Task: estimate the DFT (PBE) result for AlGa<sub>3</sub>Mg<sub>2</sub>O<sub>8</sub> (Cm).
Answer: lattice constant a 10.22 Å, unit-cell parameter b 5.917 Å, c lattice constant 5.913 Å and β angle of the conventional unit cell 125.3 °

Task: estimate the DFT (PBE) result for S substituting for P (site 1 of 3) in Ga3Al3P5As (Pmm2) (1 in 10).
Answer: lattice constant a 3.920 Å, unit-cell parameter b 11.94 Å, c lattice constant 5.491 Å, average bond length at the dopant site (4 nearest neighbors) 2.467 Å and relative change in volume per atom 0.599 %